First-principles data

Zr3PTe14 (space group Cm, #8), middle pair
functional: r²SCAN+rVV10
remark: doubtful: it includes the strain energy of another functional's geometry
E_int of the pair (< 0 for attraction): -0.003 eV

KAg3Te2 (space group C2/m), (100) surface, 15.7 Å film
functional: TM
theoretical minimum direct band gap: 0.441 eV

Al3Pt2 (space group P-3m1, #164), vanadium incorporated on the aluminum sublattice (11-fold site), 1 in 27
functional: PBEsol+SOC
average DOS within approximately ±0.4 eV of the Fermi level: 0.247 states/eV per atom
total spin moment per cell: 1.518 μB
largest single-site spin moment (m_max): 1.399 μB
largest orbital moment magnitude on any atom: 0.034 μB

Ag3PtMg2O6(010) (space group C2/m, #12), 13.8 Å film
functional: DFT (r2SCAN)
work function: 5.0 eV

HfTiTe4 (space group Imma), Nb substituting for Hf, 1 in 4
functional: DFT (r2SCAN)
a: 7.947 Å
b: 7.997 Å
c-axis lattice parameter: 11.23 Å
mean dopant-site bond length (CN = 6): 2.822 Å
atomic volume change ΔΩ/Ω_0: -1.880 %

AgCuCa2Te2F2 (space group P-4m2, #115)
functional: PBEsol+D3
remark: doubtful: it includes the strain energy of another functional's geometry
enthalpy of mixing ΔH_mix from the P4/nmm end members CaCuTeF and CaAgTeF: 1.284 meV/atom

scheelite-type europium(II) molybdate(001), 11.5 Å film
functional: DFT (PBEsol)
work function: 3.8 eV

fergusonite lutetium niobate(010) (space group C2/c, #15), 5.4 Å film
functional: DFT (PBEsol)
theoretical minimum direct band gap: 3.912 eV

In2AgSc3 (space group P-3m1, #164)
functional: DFT (PBEsol)
formation energy from the elements: -0.4 eV atom⁻¹

SnIn8(110) (space group I4/mmm, #139), 20.4 Å film
functional: DFT (r2SCAN)
remark: doubtful
average DOS within approximately ±0.2 eV of the Fermi level: 0.418 states/eV per atom

Ga4Se3S (space group C2/m, #12), two-dimensional structure, 1 layer
functional: HSE06+D3(BJ)
m_e*: 0.28 mₑ

Mg4Rh2SnGe (space group P-6m2)
functional: PET-OMat-S (machine-learned potential)
arithmetic mean of the Voigt and Reuss shear moduli: 40.38 GPa
VRH Young's modulus: 104.7 GPa
single-crystal elastic constant C11: 166.3 GPa
single-crystal elastic constant C12: 91.83 GPa
single-crystal elastic constant C13: 43.15 GPa
single-crystal elastic constant C33: 114.7 GPa

Cd5S3Te2 (space group Cm, #8), antimony incorporated on the tellurium sublattice, 1 in 6
functional: DFT (PBEsol)
remark: doubtful: the moment doesn't fit the electron count, so bands are partly filled on this k-mesh
theoretical energy gap between occupied and unoccupied states: 0.000 eV

FeNbGe(010) (space group Pnma, #62), 7.6 Å film
functional: vdW-DF
net magnetic moment μ: 0.5 μ_B/atom

V2AlC MAX phase (space group P63/mmc), O substituting for C, 1 in 8
functional: DFT (r2SCAN)
average DOS within approximately ±0.4 eV of the Fermi level: 0.558 states/eV per atom

CoNa6Se4 (space group P6_3mc, #186), neutral sodium monovacancy (16-fold site), 44-atom cell
functional: DFT (r2SCAN)
mean outward displacement of first-shell atoms from the defect site: -0.035 Å
maximum host-atom displacement Δr_max: 0.266 Å

MoMgF5 (space group C2/c, #15)
functional: hybrid DFT (HSE06)
remark: not the ground state
theoretical largest energy gap near the Fermi level: 3.462 eV
theoretical energy gap between occupied and unoccupied states: 3.462 eV
largest single-site spin moment (m_max): 1.972 μB

In3MnBa (space group Pm-3m, #221)
functional: DFT (r2SCAN)
volume per atom: 28 Å^3/atom

SnNb5 (space group C2/m, #12)
functional: DFT (r2SCAN)
average DOS within approximately ±0.4 eV of the Fermi level: 0.803 states/eV per atom

Ba6NiCu (space group P-31c), Co substituting for Ni, 1 in 4
functional: r²SCAN+rVV10
ΔE_sub: 1.2 eV

Po3Bi2 (space group R-3m, #166), two-dimensional structure, 1 layer
functional: PBEsol+D3
conduction band minimum below the vacuum level: 4.4 eV

Cu2B2S3Se (space group C2, #5), palladium incorporated on the copper sublattice, 1 in 8
functional: LC-ωPBE
theoretical energy gap between occupied and unoccupied states: 6.095 eV
total spin moment per cell: 1 μB
largest single-site spin moment (m_max): 0.618 μB

Hf2Si, (10-10) film, about 12 Å thick, with Ti for the outermost Hf
functional: HSE12s
net magnetic moment μ: 0.2 μ_B/atom

CdO (space group I4/m), neutral Cd vacancy, 24-atom cell
functional: DFT (r2SCAN)
total spin moment per cell: 2 μB

Al6P3AsSb2 (space group Pm, #6), neutral interstitial oxygen, 24-atom cell
functional: DFT (r2SCAN)
maximum host-atom displacement Δr_max: 0.422 Å

Mg6RhAg (space group I4/mmm), neutral Rh vacancy, 72-atom cell, from the pure elements
functional: TM
remark: doubtful: it includes the strain energy of another functional's geometry
energy of formation: 1.4 eV

Co2CeGe2 (space group I4/mmm, #139)
functional: DFT (r2SCAN)
remark: doubtful: it includes the strain energy of another functional's geometry
formation energy from the elements: -0.6 eV atom⁻¹

AgHfGe2(101) (space group P4/nmm, #129), 3.6 Å film
functional: v2-sregTM
work function: 4.6 eV

Y2LuAu5 (space group Amm2)
functional: hybrid DFT (HSE06)
theoretical energy band gap: 0.0 eV

HgCd3Se4(010) (space group Pmc2_1, #26), 14.9 Å film
functional: hybrid DFT (HSE06)
theoretical energy band gap: 1.5 eV

Bi2Sb2S3Te3 (space group Pm, #6)
functional: r²SCAN+D3(BJ)+SOC
formation energy from the elements: -0.2 eV atom⁻¹

Rh4MnSr2Sb3 (space group P-4m2, #115), bismuth incorporated on the antimony sublattice (4-fold site), 16.7% Bi
functional: hybrid DFT (HSE06)
remark: not the ground state
average DOS within approximately ±0.4 eV of the Fermi level: 0.459 states/eV per atom
spin polarization near the Fermi level: -10.85 %
total spin moment per cell: 7.749 μB
largest single-site spin moment (m_max): 4.449 μB